monoclinic RbTlIn2I3Cl (space group Pm, #6) by GGA-PBEsol (remark: doubtful: the cell and its end members may not have kept one structure) -> ΔE_mix vs. P2/m RbTlIn2I4 and P2/m RbTlIn2Cl4 19.04 meV/atom